First-principles data

Formula & Space group & Case & Theory & Remark & Result \\
\hline
diamond cubic Si & Fd-3m & interstitial Mn, charge +1, spin 2, about C3v symmetry, nucleus: Si with 4 Si at 2.35 to 2.36 Å, 4.53 Å from the atom with the most spin, mean of 6 alike & DD-PBE0 on HSE06 geometries & - & net spin on the atom (in its Voronoi cell) 0.004 electrons \\
P63mc 4H-SiC with 2.08% P occupancy of the Si sublattice (1.0×10²¹ cm⁻³) & - & ordered array of neutral impurities on quasi-cubic (k) sites, 4 nearest-neighbor C, pure host's r2SCAN lattice, local symmetry 3m, spin-orbit coupling neglected & HSE06 on r2SCAN geometries & not checked against measurements; another form is close in energy, and other methods may prefer it & Fermi level above the conduction band edge 0.327 eV \\
gas-phase dissociative ionization e⁻ + InH2Et → InHEt + H⁺ + 2 e⁻ & - & - & r2SCAN-D4//ωB97X-D3(BJ) & not checked against measurements & thermochemical threshold energy at 0 K 16.49 eV \\
clean AlN(10-10) & - & reaction GaCl3(g) → GaCl2* + Cl* (dissociative adsorption; GaCl2 goes to the N atom and Cl to the Al atom) at two bonded surface atoms (bare Al and bare N), 1.23 nm² cell & HSE06-D3(BJ)//r2SCAN+rVV10 & not checked against measurements & adsorption energy before reaction (negative if bound) -4.26 eV; reaction energy (from the separated reactants to the product) -4.39 eV \\
gas-phase addition of CH3OH to MoO2Cl2 to form MoO(CH3O)(OH)Cl2 & - & - & CCSD(T)//ωB97X-D3(BJ) & not checked against measurements & reaction enthalpy at 298 K -13.6 kJ/mol \\
the aqueous cleavage of the B-O bond of B(OH)2-OSi(OH)3 (a cluster model of borosilicate glass) by HCl & - & 3 further explicit waters, etchant at 1 mol/L, its parts already together, associative path & B3LYP-D4/C-PCM & this method missed its lab check & Gibbs energy rise at 25 °C (between the two points that set ωB97M-V's barrier) 91.4 kJ/mol \\
gas-phase dissociative ionization e⁻ + Si(O)MeF → Si(O)Me + F⁺ + 2 e⁻ & - & - & r2SCAN-D4//ωB97X-D3(BJ) & not checked against measurements & thermochemical threshold energy at 0 K 23.81 eV \\
In adatom on a free-standing 1H-MoS2 monolayer with two neighbouring V_S2 column vacancies, top and bottom S missing in each & - & at the saddle point for penetration through the sheet & r2SCAN+rVV10 & - & distance from the sheet's mid-plane 0.00 Å; Bader charge of In 0.56 e; Hirshfeld moment of In 0.07 μB; net spin moment 1 μB; shortest In-Mo distance 2.43 Å; deformation energy of the sheet 2.46 eV \\
decomposition of surface-bound CH3CH to surface-bound CH2CH and hydrogen adatom on Ir(211) & - & - & r2SCAN+rVV10//rev-vdW-DF2 & not checked against measurements & reaction energy (each species adsorbed separately) -0.71 eV \\
gaseous NbF4 & - & name: niobium tetrafluoride & ωB97X-D3(BJ) & - & Hirshfeld charge on the Nb atom 1.03 e; Hirshfeld charge on each F atom -0.26 e; Hirshfeld spin population on the Nb atom 0.85; Hirshfeld spin population on each F atom 0.04 \\
wurtzite AlN doped with Y (16.7% of all cation sites), with the dopants restricted to alternating c-planes & - & relaxed lattice, Al40Y8N48 simulation cell, single ferroelectric domain & r2SCAN+rVV10 & this method missed its lab check & piezoelectric constant d33 7.9 pm/V; piezoelectric constant d31 -3.4 pm/V; piezoelectric constant d15 -4.7 pm/V; piezoelectric constant d33,f of a clamped film (along c) 5.25 pm/V \\
amorphous Si3N4 with 4.3 NH2 and 4.3 NH per nm² & - & diethyl sulfide adsorbed, 1.16 nm² cell & r2SCAN+rVV10 & one patch of a glass that a learned potential made; the slab has a lower form & shortest distance from the molecule's S to the surface's H 2.45 Å; net Bader charge of the adsorbed molecule 0.01 e \\